Computed values

With WC, we obtain for YScAl2As4 (#166) a calculated Eg of 0.00 eV.
With DFT (PBEsol), we obtain for Ge5Si3 (#160) (+3% (0001) biaxial strain) a calculated Eg of 0.00 eV.